formula  space group  case  theory  volume [Å³/atom]
ScZn₂Ga  Cm, #8  -  DFT-r2SCAN  16.8
TiTaCr  Imma  -  DFT-r2SCAN  15.8
ZrFeSi  Pnma  -  DFT-r2SCAN  15.4
Cu₂Se₃  Pmn2₁, #31  -  r2SCAN+rVV10  19.6
Li₆Cu₅AuAs₂OCl₂  P4/mmm, #123  -  SCAN  14.0
Mg4SnO5  C2  -  r2SCAN+rVV10  11.2
ZnU₂O₆  P321, #150  -  DFT-r2SCAN  13.4
GeS4  P21  -  r2SCAN+rVV10  26.5
YMgVO4F2  P-1  no spin  DFT-r2SCAN  13.4
ZnCO₃·5H₂O  P1̄, #2  -  r2SCAN+rVV10  7.7
Ca4C3  I-4m2  -  DFT-r2SCAN  25.2
YNi2Au3  Pc  -  DFT-r2SCAN  16.6